hybrid DFT (HSE06) gives hexagonal Sn2AuNi3 [P6/mmm, No. 191] (P6/mmm-ordered, unlike-pair fraction 67%) a N(E) within ~0.4 eV of EF of 0.420 states/eV per atom. DFT-PBEsol predicts that trigonal AgCuTiF8 [P3m1, No. 156] (12 GPa) (remark: doubtful) has a N(E) within ~0.4 eV of EF of 0.557 states/eV per atom and a largest atomic spin magnetic moment of 0.160 Bohr magnetons. DFT-PBEsol predicts that orthorhombic GaCoGe [Pnma, No. 62] (-0.75% (001) biaxial strain) has a N(E) within ~0.4 eV of EF of 0.590 states/eV per atom, a strain energy of 0.898 meV atom⁻¹ and an average in-plane stress (tensile positive) of -1.327 GPa. DFT-PBEsol gives orthorhombic NbZr3O8 [Pmm2, No. 25] a N(E) within ~0.4 eV of EF of 0.345 states/eV per atom. vdW-DF3-opt2 gives tetragonal PbScBa6O2 [I4/mmm, No. 139] a N(E) within ~0.4 eV of EF of 1.123 states/eV per atom. DFT (r2SCAN) gives orthorhombic NiCoSi [Pnma, No. 62] a N(E) within ~0.4 eV of EF of 0.769 states/eV per atom. BEEF-vdW gives triclinic Ta2Sb2SO [P-1, No. 2] a N(E) within ~0.4 eV of EF of 0.468 states/eV per atom. DFT-PBEsol predicts that trigonal Bi10NbTiLa6 [P-31m, No. 162] (-1% (0001) biaxial strain) has a N(E) within ~0.4 eV of EF of 0.568 states/eV per atom and an average in-plane stress (tensile positive) of -1.151 GPa.